Compound & Space group & System & Theory & Remark & Result & observed \\
\hline
Ge₂Sn & I-4m2, tetragonal & substitutional aluminum on the germanium site (next to 4 Sn), 1-in-20 replacement & rev-vdW-DF2 & doubtful: it includes the strain energy of another functional's geometry & substitution energy 0.3 eV & - \\
LiNbO3-type zinc metastannate & R3c, rhombohedral & substitutional silicon on the tin site, 1-in-8 replacement & evGW@r²SCAN & - & theoretical largest gap near EF 3.690 eV; theoretical E_LUMO − E_HOMO 3.690 eV & undoped ZnSnO3 (R3c): band gap = 3.4 eV \\
Ga₄Se₃Te₃ & Cm, monoclinic & (010) surface plane, film thickness 8.1 Å & rMS-RPBEl & - & conduction band minimum below the vacuum level 3.7 eV & - \\
CuScY & P31m, trigonal & neutral copper vacancy (3-fold site), 27-atom simulation cell & DFT-PBEsol & - & DOS within ~0.4 eV of EF 0.980 states/eV per atom & - \\
CaPt3PdB & P6/mmm & Au substituting for Pd, 1 in 6 & DFT-PBEsol & - & DOS within ~0.4 eV of EF 0.422 states/eV per atom & - \\
Al₃Co₄Ge & Pmmm, orthorhombic & neutral germanium on the aluminum site (next to 6 Al and 8 Co), 32-atom simulation cell, with respect to the elemental phases & DFT (r2SCAN) & - & E_f 0.9 eV & - \\
NO₂Zr₈ & P-3m1, trigonal & (10-10) surface plane, film thickness 5.8 Å & DFT (r2SCAN) & - & work function Φ 3.2 eV & - \\
BaIn₂Ir & Cmcm, orthorhombic & - & DFT (r2SCAN) & - & DOS within ~0.2 eV of EF 0.479 states/eV per atom & - \\
LaPd₂RhSn₃Y₂ & Amm2, orthorhombic & (010) surface plane, film thickness 19.4 Å & AM05 & doubtful: it includes the strain energy of another functional's geometry & surface energy γ 1.4 J/m² & - \\
Mo₄Pd₅Pt₃ & C2, monoclinic & - & DFT (r2SCAN) & - & ρ_calc 13.88 g cm⁻³; avg. NN distance rNN 2.722 Å; lattice constant a 9.165 Å; b lattice parameter 8.260 Å; c-axis lattice parameter 4.812 Å; cell angle beta (conventional cell) 99.50 deg & - \\
sodium hexachloromolybdate(III) & P-31c, trigonal & - & DFT-PBEsol & - & largest single-site spin moment (m_max) 2.152 μ_B & - \\
Cd5HgTe6 & C2 & (100) surface, 6.9 Å film & hybrid DFT (HSE06) & - & theoretical energy gap 2.1 eV & - \\
Ba2CaB2S6 & C2/m & (100) surface, 5.0 Å film & MS2 & doubtful: it includes the strain energy of another functional's geometry & surface energy γ 0.5 J/m² & - \\
Pd₄Pt₄Zn & I4/mmm, tetragonal & - & PBEsol+DMFT & - & maximum dynamically screened moment of a d shell in the paramagnetic state 0.068 μ_B; instantaneous d-shell moment (maximum over sites) 0.730 μ_B; quasi-particle mass in units of the bare band mass 1.051 & - \\
Al3PO7 & R3m & neutral O vacancy (3-fold site), 33-atom cell & hybrid DFT (HSE06) & - & theoretical largest gap near EF 5.097 eV; theoretical E_LUMO − E_HOMO 5.097 eV & - \\
AsCdCs & P4/nmm, tetragonal & - & hybrid DFT (HSE06) & - & theoretical energy gap 0.8 eV & - \\
Pb2Sn2SeTe3 & R3m & - & DFT (LDA) & - & Voigt–Reuss–Hill shear modulus 27.92 GPa; polycrystalline Young's modulus (Hill) 69.61 GPa; elastic constant C11 90.65 GPa; elastic constant C12 21.46 GPa & - \\
Al₂MoO₆ & P4₂/mnm, tetragonal & - & PBEsol+U & - & direction-averaged hole mass mh (harmonic mean) 1.698 m_e & - \\
BiInTi₆ & Pm-3, cubic & neutral bismuth on the titanium site, 32-atom simulation cell & DFT (r2SCAN) & - & DOS within ~0.4 eV of EF 1.248 states/eV per atom & - \\
ClHOTh & R-3m, rhombohedral & free-standing 2D crystal, 2-layer & r²SCAN+D3(BJ) & - & thickness excluding van der Waals radii 17.34 Å; mean interlayer d-spacing 10.12 Å & - \\
lead dioxide & Pnma, orthorhombic & - & DFT (r2SCAN) & - & formation energy per atom -0.9 eV per atom & PbO2 (plattnerite, P42/mnm): formation enthalpy = -0.9584 eV/atom (298.15 K) \\
Bi₅PtSr₈ & I-4, tetragonal & neutral native platinum interstitial, 28-atom simulation cell, with respect to the elemental phases & hybrid DFT (HSE06) & doubtful: it includes the strain energy of another functional's geometry & E_f -1.0 eV & - \\
B₂Ir₂LaN & I4/mmm, tetragonal & substitutional rhodium on the iridium site, 1-in-10 replacement & r²SCAN+SOC & - & DOS within ~0.4 eV of EF 0.186 states/eV per atom & - \\
AsP₃ & R3m, rhombohedral & - & optPBE-vdW & - & DOS within ~0.4 eV of EF 0.178 states/eV per atom & - \\